DFT results

Crystal & Space group & Method & Remark & Energy of mixing from HfTaGa and HfTaSi in the Ima2 structure [meV/atom] \\
\hline
GaTa$_{2}$Hf$_{2}$Si & C2 & r2SCAN+SOC & doubtful: it includes the strain energy of another functional's geometry & -1.632 \\